First-principles data

Task: estimate the GAM result for the neutral As<sub>In</sub> defect (site 3 of 3) in Al1 As8 In7 (space group I-4m2) (32-atom host supercell, chemical potentials taken from the elemental phases).
Answer: E<sub>form</sub> 1.26 eV

Task: estimate the r2SCAN+D3(BJ) result for the Cl<sub>S</sub> defect (next to 2 Pd and 1 Pt) in Pd1 Pt1 S4 (space group C2/m) (1 of 24 replaced).
Answer: lattice parameter a 11.18 Å, b-axis length 3.518 Å, unit cell dimension c 6.090 Å, average distance from the impurity site to the 3 nearest atoms 2.548 Å and per-atom volume change ΔV/V<sub>0</sub> 0.337 %

Task: estimate the r2SCAN+SOC result for Al1 O4 W1(1 0 0) surface (space group Cmmm) (9.5 Å slab).
Answer: surface energy 2.76 J/m^2

Q: What does r2SCAN+rVV10 give for Al3 Ni5(1 0 0) surface (space group Pbam) (12.4 Å slab)?
A: The work function φ is 4.50 eV.